DFT results

r2SCAN+rVV10 gives RbEuCl₃ (R3c, rhombohedral) a calculated Eg^dir of 1.01 eV.

r2SCAN gives V₃Cr₂B₆ (Cmmm, orthorhombic) a reflectance at 450 nm of 45 %, a reflectance at 550 nm of 51 %, a reflectance at 633 nm of 54 % and a reflectance at 650 nm of 54 %.

r2SCAN gives Sr₃NiAg (C2/m, monoclinic) a Ni–Ni nearest-neighbor distance of 2.26 Å, a first-neighbor distance r(Sr–Ni) of 2.88 Å, an Ag–Ag nearest-neighbor distance of 2.92 Å and a first-neighbor distance r(Sr–Ag) of 3.26 Å.

r2SCAN gives Fe₃Ru (Pmmn, orthorhombic) an E_f of 0.1 eV per atom.

r2SCAN+rVV10 predicts that FeTaTe₄ (Pmn2₁, orthorhombic) has a first-neighbor distance r(Fe–Te) of 2.62 Å and a first-neighbor distance r(Ta–Te) of 2.67 Å.

r2SCAN gives MgCoGa₅ (P4/mmm, tetragonal) a reflectance at 450 nm of 66 %, a reflectance at 550 nm of 62 %, a reflectance at 633 nm of 65 % and a reflectance at 650 nm of 66 %.

r2SCAN gives SrIrPdGe₂ (I-4m2, tetragonal) an interband contribution to ε2 at 0.5 eV of 61, an interband contribution to ε2 at 0.75 eV of 36, an interband contribution to ε2 at 1 eV of 21, an interband contribution to ε2 at 1.25 eV of 18, an interband contribution to ε2 at 1.5 eV of 12 and an interband contribution to ε2 at 2 eV of 12.

r2SCAN predicts that Sc₂CuGa₃ (P3m1, trigonal) has a bulk modulus K of 94 GPa.

r2SCAN+rVV10 predicts that YbInBr₄ (P2/m, monoclinic) has a magnitude of the Yb spin magnetic moment with spin-orbit coupling of 0.37 μ_B.

r2SCAN gives La2RhAl7 (P-4m2) an interband contribution to ε2 at 0.5 eV of 65, an interband contribution to ε2 at 0.75 eV of 40, an interband contribution to ε2 at 1 eV of 42, an interband contribution to ε2 at 1.25 eV of 41, an interband contribution to ε2 at 1.5 eV of 39 and an interband contribution to ε2 at 2 eV of 27.

r2SCAN predicts that NiRh₂Ir₂ (Immm, orthorhombic) has a reflectance at 450 nm of 75 %, a reflectance at 550 nm of 78 %, a reflectance at 633 nm of 78 % and a reflectance at 650 nm of 78 %.

r2SCAN gives BaIrH5 (Pna21) a first-neighbor distance r(Ir–H) of 1.62 Å and a first-neighbor distance r(Ba–H) of 2.64 Å.